RPBE//rev-vdW-DF2 predicts that the reaction Ru(acac)* + O* → Ru* + CH3C(O)2CHC(CH3)O* on Ru(0001) (acac: acetylacetonate) (remark: the saddle is only one stage's, and another may be higher; DFT didn't follow the whole path) has a transition-state energy relative to the separately adsorbed reactants of 2.29 eV.
RPBE//rev-vdW-DF2 gives the reaction MoCp2Cl2* + Al* → MoCp2Cl* + AlCl* on Mo(110) (remark: further bonds break past the saddle) a transition-state energy relative to the separately adsorbed reactants of 0.32 eV.
RPBE//rev-vdW-DF2 predicts that the reaction Rh(CH2CHCH2)(CO)2* + O* → Rh(CH2CHCH)(CO)2* + OH* on Rh(211) has a transition-state energy relative to the separately adsorbed reactants of 1.57 eV.